Crystal  Space group  Functional  Onset of opposite-spin states below the top of the valence band [eV]  Absolute difference between majority- and minority-spin CBM energies [eV]
K6CuF12  R-3  r²SCAN  0.55  5.65
monoclinic Mn₅TiO₁₂  No. 12  r²SCAN+U+rVV10  0.13  0.68
cubic Co₃MnS₄  No. 215  r²SCAN  0.25  1.78
orthorhombic Na₂SrVO(PO₄)₂  No. 62  r²SCAN+U  1.05  0.77
triclinic MgTi₂O₄  No. 1  r²SCAN+U  0.48  0.05
triclinic V₃Mo(PO₄)₆  No. 1  r²SCAN+U  1.27  0.19
tetragonal NaCeTiO₄  No. 129  r²SCAN+U  2.91  0.02
orthorhombic ordered K₀.₅Na₀.₅CeS₂  No. 74  r²SCAN+rVV10  2.21  0.19